O vacancy near the amorphous La<sub>2</sub>O<sub>3</sub>/amorphous HfO<sub>2</sub> interface, at a depth of 3.5 Å in amorphous La<sub>2</sub>O<sub>3</sub> from interface 1, 4-fold coordinated by La by HSE06 (remark: one site in one model; a metastable level; the glass itself may hold the carrier; includes a wider rearrangement of the stack; not converged with the cell's size; this method missed its lab check) -> (+1/0) charge transition level above the a-La<sub>2</sub>O<sub>3</sub> VBM 3.95 eV, E<sub>C</sub> − E<sub>t</sub> (+1/0, a-La<sub>2</sub>O<sub>3</sub>) 0.77 eV, (+1/0) charge transition level above the a-HfO<sub>2</sub> VBM 4.65 eV, E<sub>C</sub> − E<sub>t</sub> (+1/0, a-HfO<sub>2</sub>) 0.90 eV, (0/-1) charge transition level above the a-La<sub>2</sub>O<sub>3</sub> VBM 4.59 eV, E<sub>C</sub> − E<sub>t</sub> (0/-1, a-La<sub>2</sub>O<sub>3</sub>) 0.14 eV
β-Si<sub>3</sub>N<sub>4</sub> (0001) surface without adsorbates, C atom (bonded to O and Co, and to N of the surface; one of 2 alike) of intact adsorbed CoCp(CO)2, surface coverage 0.67 nm⁻² by r²SCAN on r²SCAN+rVV10 geometries (remark: the surface is metastable, as it has a lower form; less sure, as electrons probably drifted into a level that the hole pulls down) -> final-state partial charge on C from Bader analysis, including the charge of the core hole 0.09 e, Bader electrons gained by the adsorbate upon core-hole creation (overestimates the charge transfer) 1.07
cubic GaAs (gallium(III) arsenide) [F-43m], Cu_i at a (110) anti-phase boundary (APB), after lateral slip from the ideal stacking, q = +1, E − E<sub>bulk</sub>, with E<sub>bulk</sub> at its most stable bulk site by r²SCAN (VASP) (remark: not checked against measurements) -> site energy ΔE with a coordination shell of 4 Ga and 6 As, 9.0 Å from the central plane of the planar defect 0.221 eV
Re_3 cluster supported on bare rutile TiO<sub>2</sub>(110), most stable structure located, not reacted with the substrate by r²SCAN+rVV10 (remark: this method missed its lab check; depends on the slab's thickness) -> energy per atom relative to the bulk metal 3.26 eV, average binding energy per atom of the supported cluster, free-atom reference (positive = bound) 4.70 eV
Sn_Zn near the a-Al<sub>2</sub>O<sub>3</sub>/a-InGaZn<sub>4</sub>O<sub>7</sub> interface, at a depth of 1.4 Å in amorphous InGaZn<sub>4</sub>O<sub>7</sub> from interface 2, 4-fold coordinated by O by HSE06 (remark: one site in one model; a metastable level; the glass itself may hold the carrier; this method missed its lab check; includes rebonding) -> vertical defect level above the valence band edge of amorphous InGaZn<sub>4</sub>O<sub>7</sub>, charge state +1 to 0 2.72 eV, structural relaxation energy after vertical charging, q = +1 to q = 0 0.96 eV, vertical defect level above the valence band edge of amorphous InGaZn<sub>4</sub>O<sub>7</sub>, charge state 0 to +1 0.61 eV, structural relaxation energy after vertical charging, q = 0 to q = +1 1.16 eV, ΔQ between the relaxed geometries of charge states +1 and 0 3.8 amu^½ Å
α-aluminium oxide, carbon–copper defect pair (C<sub>O</sub>–Cu<sub>i</sub>), lowest-energy structure taken separately for each charge by HSE06 (remark: the spin is unsure; not checked against measurements) -> ε(1+/0) − E<sub>v</sub> 3.59 eV, pressure coefficient of ε(+1/0) − E<sub>V</sub> 5 meV/GPa, pressure derivative of the (+1/0) level depth below the conduction-band minimum 46 meV/GPa
an extra In atom in amorphous Ru72B28, relaxed from the largest voids, mean over sites by r2SCAN (remark: a learned potential made the glass) -> Bader effective charge of In at its stable site, positive for electron loss 0.65 e, Bader volume of In at rest 14.2 Å³, m_In at the local minimum 0 Bohr magnetons, d<sub>min</sub>(In–X) at rest, X = any neighbouring atom 2.52 angstrom
cubic boron nitride, beryllium–carbon defect pair (BeB–CB), charge 0, Cs symmetry, atom: the defect's Be, with 4 N as neighbours by r2SCAN -> largest wavenumber from the one-atom partial Hessian (rest of the lattice frozen) 860 cm-1, Einstein-oscillator wavenumber ν̃_E for one atom vibrating along its second-stiffest axis in an otherwise rigid lattice 850 cm-1, Einstein wavenumber along the softest principal axis (all other atoms fixed) 801 cm-1
CH<sub>2</sub>CCH(a) → CH<sub>2</sub>(a) + CHC(a) at the Al-terminated NiAl(100) surface by rev-vdW-DF2 -> C–C separation in the transition state of the bond undergoing scission 2.05 angstrom, imaginary frequency of the transition state (magnitude, rigid slab) 393 cm-1, net adsorbate charge at the transition state from Bader analysis -3.16 e, zero-point energy correction to the forward activation energy -0.10 eV
HCOOH(ads) → CHOH(ads) + O(ads) on Ru(0001) with 1.3 nm⁻² of preadsorbed 2,3-dimethylbutadiene, 1.59 nm² cell, dmbd: 2,3-dimethylbutadiene by harmonic transition-state theory on RPBE//rev-vdW-DF2 (remark: an adsorbed state may be short-lived) -> common logarithm of the rate constant of the back reaction in s⁻¹ per site, at 300 °C and unit coverages 3.3
CH<sub>3</sub>CH<sub>2</sub>OH* → CH<sub>3</sub>CH<sub>2</sub>O* + H* on Cp-precovered Rh(111) (1.9 Cp/nm²), surface cell area 1.57 nm² by rev-vdW-DF2 (remark: this method missed its lab check on clean surfaces' barriers; it binds differently on the clean surface; the clean surface's cell may differ in width) -> transition-state energy relative to that on the clean surface, both referenced to the gas phase -0.04 eV
silanol-terminated SiO<sub>2</sub>(101) in the α-cristobalite structure, α<sub>OH</sub> = 4.9 OH/nm² (single silanols only), reaction O-SiHMe(OEt)* + O3 → O-SiH(OEt)(OOOMe)* (oxidant's insertion; following O-H* + SiHMe(OEt)2 → O-SiHMe(OEt)* + EtOH; the grafted Si is bonded to one O of the surface), 1.63 nm² surface cell by rev-vdW-DF2//r²SCAN+rVV10 (remark: not checked against measurements) -> adsorption energy before reaction (negative if bound) -0.22 eV, energy change on going from the separated reactants to the product -2.62 eV, reaction energy for the lowest-energy site found, from separated reactants to product -2.69 eV
P42/nmc HfO<sub>2</sub> containing 3.12 cation% Ca, compensating O vacancies on 1.56% and further uncompensated O vacancies on 3.12% of the O sites, cell and ions relaxed to zero stress, single Hf<sub>31</sub>CaO<sub>61</sub> SQS cell by HSE06 (remark: the same calculation in r2SCAN+rVV10 missed its lab check; the tetragonal cell is distorted, and is tetragonal only on average) -> mean static dielectric constant at fixed strain 33.0, ε<sub>min</sub>^S (static, smallest principal value) 19.3, intermediate principal low-frequency dielectric constant at constant strain, ionic plus electronic 36.1, largest principal low-frequency dielectric constant, clamped (fixed strain) 43.5
atomic F on the N-terminated ε-TaN(10-11) surface, 1.2 F atoms/nm², most stable site by rev-vdW-DF2 (remark: this method missed its lab check on pure metals) -> adsorption energy of F referenced to gaseous HF minus ½ H<sub>2</sub>, negative if exothermic -2.42 eV
amorphous In-Ga-Zn oxide (In:Ga:Zn = 2:3:1), O atom (bonded to 3 Ga at 1.90 to 1.94 Å), defect-free, quenched sample 8 by HSE06 on r²SCAN geometries (remark: such values missed their lab check; a learned potential made the glass) -> ¹⁷O NMR quadrupolar coupling parameter C_Q 5.05 MHz
fully H-covered Si(111) surface (one terminal H per first-layer Si), band of the rock of CH3 bonded to Si (the higher in wavenumber of 2 such; 3 modes per cell) at the reacting site after the step Si-H* + SiMe3(NMe2) → Si-SiMe3* + HNMe2, cell area 1.2 nm² by r²SCAN+rVV10 (remark: the product may have lower forms) -> minimum harmonic wavenumber among the band's modes 847 cm-1, position of the band's highest-lying mode in the harmonic approximation 851 cm-1
wurtzite beryllia, rhodium replacing beryllium (RhBe) by DD-RSH-CAM -> d<sub>min</sub>(Rh–O), q = -3 2.00 angstrom, displacement of Rh from the lattice site in charge state -3 0.40 angstrom
reaction Al(N(CH3)2)(Me-amd)* → Al(N(CH3)2)* + Me-amd* on Al/Cu-terminated η2-CuAl(001) (axes b < c < a), Me-amd: N,N'-dimethylacetamidinate by RPBE//rev-vdW-DF2 (remark: the saddle has no imaginary mode on a rigid slab; DFT didn't follow the whole path) -> activation energy from the adsorbed reactant 1.21 eV
gaseous CoCp(NCMe), name: (acetonitrile)(cyclopentadienyl)cobalt by G0W0@ωB97X-D3(BJ)//ωB97X-D3(BJ) (remark: not checked against measurements; a ground state's spin is unsure) -> binding energy of the occupied level numbered 31 from the HOMO, degenerate sets counted once 28.6 eV
amorphous oxide of In and Zn in the atomic ratio 1:5, In atom (bonded to 5 O; 2.94 Å from the defect) at an O vacancy (charge 0; the missing O was bonded to 2 In and 2 Zn; nearest metals Zn at 1.7 Å, In at 1.9 Å, In at 2.3 Å, Zn at 2.3 Å and Zn at 2.9 Å) by r2SCAN (remark: such values missed their lab check, which had only other elements; a learned potential made the glass; it may ionize in a larger cell) -> ¹¹⁵In NQCC (C_Q) 291 MHz, asymmetry parameter η of the electric field gradient tensor 0.70
amorphous oxide of In and Ga in the atomic ratio 3:1, Ga atom (bonded to 4 O; to 5 O without the defect; 3.54 Å from the defect) at interstitial H (charge +1; as a hydroxyl; nearest metals Ga at 2.4 Å, In at 2.6 Å, In at 2.7 Å, In at 2.8 Å and In at 3.1 Å) by HSE06 on r²SCAN geometries (remark: such values missed their lab check; a learned potential made the glass; the sign means little, as η is near 1) -> ⁷¹Ga C_Q -9.4 MHz
the aqueous oxidation of the Si-Si bond of SiH2(SiH3)-SiH3 (a cluster model of silicon) by HO2⁻, no further explicit waters, etchant at 1 mol/L, multistep oxidation by r²SCAN-D4/SMD//B3LYP-D4 (remark: this method missed its lab check; no saddle was found, so a constrained structure stands in for it; with so few waters the separated reactants lie too high, so the etchant seems too reactive) -> ΔG of TS1 for Si-O bond formation at 25 °C with respect to the separate reactants 25.7 kJ mol⁻¹
amorphous carbon-doped silicon oxide (SiCOH) with a methyl/Si molar ratio of one third (represented by Si<sub>30</sub>C<sub>10</sub>O<sub>55</sub>H<sub>30</sub>), reaction Si-CH3 + HBr → Si-Br + CH4 of one molecule with one Si-CH3 bond, a single typical 1.83 Å bond between the attacked Si (bound to 3 O, 1 C) and the leaving C (bound to 3 H, 1 Si, angles to the bond 110°, 110°, 112°) by rev-vdW-DF2 on r²SCAN+rVV10 geometries (remark: barely checked against measurements; the glass is a bond-switching model; probably about 0.2 eV too low, to judge by coupled cluster on molecules) -> transition state energy E<sub>TS</sub> (referenced to the free gas and pristine glass) 1.68 eV, activation energy E<sub>a</sub> from the lowest-energy pre-reaction state at the bond 1.57 eV
initially bare amorphous HfO2, after adsorbing 5.0 HBr per nm², removal of one surface atom as H2O(g), 1.20 nm² cell by HSE06//r²SCAN+rVV10 (remark: not checked against measurements; a rebuilt layer, which a real surface needn't reach; an upper bound; one patch of a glass that a learned potential made) -> energy required for removal at the least strongly held site found, any ligands being taken from the surface 1.23 eV